Simulation summary

compound & case & theory & remark & result \\
\hline
bare Si(111), with adatoms and rest atoms (2×2) & one impact of a neutral 25 eV Ar atom, normal-incidence trajectory, lateral offset 1.28 Å from Si (1.3 Å below top) and 1.35 Å from Si (1.8 Å below top), T = 0 K & DFT-r2SCAN & not checked against measurements; not converged with the k-mesh; one trajectory, not a mean & residual energy change ΔE (relaxed slab and departed species at rest minus unperturbed slab and free projectile) 4.87 eV \\
initially bare monoclinic HfO2(-111), after adding 10.7 HF per nm² & one impact of a neutral 25 eV Ar atom, perpendicular incidence, target point 0.1 Å from the highest Hf, line 1.08 Å from F lying 1.5 Å above the top and 1.79 Å from F lying 0.9 Å above the top, substrate at 0 K & PBEsol on r2SCAN geometries & not checked against measurements; a longer run might end differently; one trajectory, not a mean & residual energy change ΔE (relaxed slab and departed species at rest minus unperturbed slab and free projectile) 2.62 eV \\
α-cristobalite SiO2(101) with 4.9 single silanols per nm² & one impact of a neutral 25 eV Ar atom, incident along the normal, on a line that passes 0.60 Å from H 0.1 Å above the top and 1.31 Å from O 0.3 Å below the top, slab at 0 K & r2SCAN+rVV10 on r2SCAN geometries & not checked against measurements; one trajectory, not a mean & lasting ΔE: relaxed slab with Ar and whatever it lost, at rest, minus pristine slab and free Ar 2.02 eV \\
adsorbate-free Mo(110) & one impact of a neutral 50 eV Ar atom, incident along the normal, aimed at a point 0.1 Å from the middle of the widest gap between the top atoms, trajectory axis 1.56 Å from a surface-top Mo and 1.72 Å from another surface-top Mo, slab temperature 0 K & r2SCAN+rVV10 on r2SCAN geometries & not checked against measurements; a longer run might end differently; one trajectory, not a mean & residual energy change ΔE (relaxed slab and departed species at rest minus unperturbed slab and free projectile) 3.06 eV \\
bare Cu(111) & one impact of a neutral 75 eV Ar atom, incident along the normal, aimed at a point 0.1 Å from the highest Cu atom, on a line that passes 0.10 Å from Cu at the top and 1.36 Å from Cu 2.1 Å below the top, slab at 0 K & r2SCAN+rVV10 on r2SCAN geometries & not checked against measurements; the pseudopotentials make the closest collision's repulsion too high; one trajectory, not a mean & residual energy change ΔE (relaxed slab and departed species at rest minus unperturbed slab and free projectile) 1.93 eV \\
GaN(0001), with three Cl for every four top Ga atoms & one impact of a neutral 25 eV Kr atom, incident along the normal, on a line that passes 1.42 Å from Cl 1.8 Å above the top and 0.16 Å from Ga 0.1 Å below the top, slab at 0 K & r2SCAN+rVV10 on r2SCAN geometries & not checked against measurements; one trajectory, not a mean; too near zero to tell its sign & residual energy change ΔE (relaxed slab and departed species at rest minus unperturbed slab and free projectile) 0.02 eV \\
adsorbate-free W(100) & one impact of a neutral 25 eV He atom, normal incidence, impact line 0.81 Å from a top W atom and 1.67 Å from another W atom 1.5 Å below the top, slab at 0 K & DFT-r2SCAN & not checked against measurements; one trajectory, not a mean; too near zero to tell its sign & residual energy change ΔE (relaxed slab and departed species at rest minus unperturbed slab and free projectile) -0.11 eV \\
amorphous Al$_{2}$O$_{3}$ with no surface termination & one impact of a neutral 50 eV Ar atom, at normal incidence, lateral offsets 0.79 Å from O (0.6 Å down from the top) and 0.88 Å from Al (1.2 Å down from the top), surface at 0 K & r2SCAN+rVV10 on r2SCAN geometries & not checked against measurements; one trajectory, not a mean; a learned potential made the glass & residual energy change ΔE (relaxed slab and departed species at rest minus unperturbed slab and free projectile) 1.38 eV \\
single-layer MoS$_{2}$ nanosheet & one impact of a neutral 5 eV O atom, incident along the normal, aimed at a point 0.1 Å from the highest Mo atom, on a line that passes 1.77 Å from S at the top and 1.80 Å from S at the top, slab at 0 K & r2SCAN+rVV10 on r2SCAN geometries & not checked against measurements; one trajectory, not a mean & lasting ΔE: relaxed slab with O and whatever it lost, at rest, minus pristine slab and free O -3.35 eV \\
(0001)-oriented beta-Si$_{3}$N$_{4}$ with 6.0 NH$_{2}$ plus 6.0 NH per nm² of surface & one impact of a neutral 50 eV Ar atom, incident along the normal, aimed at a point 0.1 Å from the highest Si atom, on a line that passes 0.52 Å from H 0.9 Å above the top and 0.98 Å from N at the top, slab at 0 K & r2SCAN+rVV10 on r2SCAN geometries & not checked against measurements; a longer run might end differently; one trajectory, not a mean & residual energy change ΔE (relaxed slab and departed species at rest minus unperturbed slab and free projectile) 5.54 eV \\